Simulation summary

When the Hf₂Mn₃Ni (0001) surface (R-3m, #166) is calculated with r²SCAN, the surface energy is 2.66 J/m2. When the Ti₇Ta₈SnC₁₆ (301) surface (P-1, #2) is calculated with r²SCAN, the surface energy is 1.60 J/m2.